{"compound": "2H delafossite CuGaO2(10-10) slab", "system": "slab thickness = 12.7 Å", "lab value": "bulk CuGaO2 (phase not stated): optical gap 3.6 eV (direct absorption edge, at F and L points)", "method": "DFT-PBEsol", "calculated band gap [eV]": 0.83}
{"compound": "ordered Al0.5Ga0.5As(010) slab", "space_group": "Cm", "system": "slab thickness = 11.9 Å", "method": "HSE06@PBE", "calculated band gap [eV]": 1.97}